First-principles data

Crystal & Symmetry & Theory & Remark & Formation energy [eV/atom] \\
\hline
AsAu$_{3}$Se$_{3}$ & R3c & DFT-PBEsol & - & -0.01 \\
Ba2IrZnSe6 & Fm-3m & SCAN+rVV10 & - & -0.85 \\
Fe2Co & I4/mmm & MACE-MPA-0 (machine-learned potential) & - & -0.04 \\
As$_{2}$Ga$_{3}$Se & P$\bar{3}$m1 & MS-B86bl & - & -0.13 \\
ClCuIO$_{2}$Sr$_{2}$ & I4mm & DFT (LDA) & doubtful: it includes the strain energy of another functional's geometry & -2.44 \\
CGe$_{6}$HfSi$_{6}$ & Cm & DFT-r2SCAN & - & 0.21 \\
BrCl$_{5}$Cs$_{2}$KW & I4mm & DFT-r2SCAN & - & -1.57 \\
Co$_{4}$IrTi & F$\bar{4}$3m & DFT-r2SCAN & doubtful & -0.27 \\
Al$_{5}$Rh$_{2}$Ta & Cm & DFT-PBEsol & - & -0.48 \\
Ba$_{2}$BiO$_{6}$Sc & R$\bar{3}$ & DFT (LDA) & doubtful: it includes the strain energy of another functional's geometry & -2.79 \\
Ir$_{2}$RuTi & P4/mmm & SCAN & - & -0.71 \\
PtSe$_{6}$VZr & P3m1 & r2SCAN+rVV10 & doubtful: it includes the strain energy of another functional's geometry & -0.92 \\